DFT results

tetragonal AlBiO4 (I4_1md, tetragonal) / r2SCAN meta-GGA / net spin moment 0.00 μ_B/atom
CAs2O5 (P212121) / r2SCAN meta-GGA / net spin moment 0.00 μ_B/atom
TaPtSi (Pnma) / r2SCAN meta-GGA / net spin moment 0.00 μ_B/atom
rhombohedral Cu3NaK2P2 (R-3m, rhombohedral) / r2SCAN meta-GGA / net spin moment 0.00 μ_B/atom